Computed values

low-density non-crystalline InGaZnO4 (mass density 5.24 g/cm³), O atom (bonded to 2 In and 1 Ga; 2.87 Å from the defect) at an O vacancy holding two H (charge 0; as two H on metals; the missing O was bonded to 2 In and 2 Zn; nearest metals Zn at 2.1 Å, In at 2.2 Å, Zn at 2.6 Å, In at 3.2 Å and Ga at 3.4 Å) by LAK on r2SCAN geometries (remark: such values missed their lab check; a learned potential made the glass; includes a lasting rearrangement of the glass) → ¹⁷O C_Q 5.28 MHz